* AgCuMgY (No. 216): r²SCAN imaginary part of the interband dielectric function at 0.5 eV 72, imaginary part of the interband dielectric function at 0.75 eV 36, imaginary part of the interband dielectric function at 1 eV 18, imaginary part of the interband dielectric function at 1.25 eV 11, imaginary part of the interband dielectric function at 1.5 eV 9.5, imaginary part of the interband dielectric function at 2 eV 4.9
* Sc4SnC2S (P-6m2): r²SCAN real part of the dielectric function at 633 nm 5.6, ε<sub>2</sub> at 633 nm 15
* PdSeF6 (R-3): r²SCAN energy above the convex hull 121 meV atom⁻¹, cohesive energy E<sub>c</sub> 3.02 eV/atom, density 4.45 g/cm3
* RhNiFe<sub>4</sub> (No. 12): r²SCAN nickel site moment 0.94 Bohr magnetons, rhodium site moment 0.97 Bohr magnetons
* Cd<sub>2</sub>OTe (No. 122): r²SCAN K<sub>0</sub> 66 GPa
* Sc4Ni3Zn (P4/mmm): r²SCAN ΔH<sub>f</sub> -0.43 eV/atom
* SiO<sub>2</sub> (No. 63): r²SCAN shifted to the HSE06 gap photon energy hν at the 1 per micron onset of direct absorption 9.12 eV, computed onset energy in excess of the band gap E<sub>g</sub> 1.88 eV, photon energy hν at the 10 per micron onset of direct absorption 9.54 eV, α<sub>direct</sub> at λ = 589 nm 0.00 per μm, ideal solar conversion efficiency of a 0.5 micron thick PV cell without phonon-assisted absorption 0.0 %
* C<sub>12</sub>H<sub>16</sub>N<sub>6</sub>O<sub>10</sub> (No. 2): r²SCAN+rVV10 shifted to the HSE06 gap principal refractive index at 589 nm (51° from a) 1.51, n at 589 nm along the indicatrix axis 33° from the crystallographic c axis 1.87, refractive index at 589 nm in a direction 29° from the b axis 1.91